Simulation summary

According to r2SCAN, LaAg5Ga2 [Immm] has an EFG tensor eigenvalue Vzz for La of -8.71 ×10²¹ V/m², a La-site field-gradient asymmetry parameter of 0.57, a La quadrupolar coupling constant CQ (absolute value) of 43.4 MHz, a position of the highest-frequency peak in the lanthanum NQR spectrum of 8.99 MHz, an EFG tensor eigenvalue Vzz for Ga of -3.82 ×10²¹ V/m² and a Ga-site field-gradient asymmetry parameter of 0.88. According to r2SCAN shifted to the HSE06 gap, GaH₂P₃O₁₀ [P2₁/c, no. 14] has a 589 nm refractive index for polarization 33° off the c-axis of 1.57, a refractive index n along [010] at λ = 589 nm of 1.58 and a refractive index n at 56° from [100] (λ = 589 nm) of 1.59. According to r2SCAN, YAgPb [P6̄2m, no. 189] has a N(EF) with SOC of 0.14 per eV per atom. At the r2SCAN level, the 119Sn Mössbauer spectrum of PdCu6Sn [P-6m2] shows an isomer shift at Sn nuclei (CaSnO₃ or SnO₂ standard) of 1.63 mm/s and a quadrupole splitting (QS) at the Sn site of -0.05 mm/s. According to r2SCAN, Sr₃In₂Al₂ [Immm, no. 71] has a distance between nearest aluminum atoms of 2.57 Å, a minimum indium–aluminum bond distance d_min of 2.77 Å and a minimum strontium–aluminum bond distance d_min of 3.44 Å. According to r2SCAN, Np-237 Moessbauer spectrometry of LiNpO₂(AsO₄) [P1̄, no. 2] has a mean IS (vs. NpAl₂) of -50 mm/s. According to r2SCAN+U, VSbO2 [C2/m] has an absolute local spin moment on V including SOC of 1.69 μ_B and a net spin moment μS from a spin-orbit calculation of 2.14 μB per formula unit. At the HSE06 level, YMgTiS₄ [Imma, no. 74] shows a largest sphere-integrated Ti moment magnitude of 0.81 μ_B. At the r2SCAN+U level, PtCrSbO₆ [P4₂nm, no. 102] shows an average QTAIM charge of Pt of 1.73 e, an average QTAIM charge of Cr of 1.94 e, an average QTAIM charge of Sb of 3.08 e and an average QTAIM charge of O of -1.13 e. According to r2SCAN, La2Ni3ZnSi4 [P-4m2] has a mean imaginary part of the interband dielectric function from 800 to 2500 nm of 25. According to r2SCAN, Ni5Pt2 [C2/m] has a Ni 3d contribution to N(EF) in states per eV per Ni atom of 1.19 and a Pt 5d contribution to N(EF) in states per eV per Pt atom of 0.47. According to r2SCAN, Pd₈Si₂Sb [C2/m, no. 12] has a CIE L* of 78, a CIE a* of -1, a b* (CIELAB color) of 4 and a chroma in the CIE L*a*b* colour space of 4.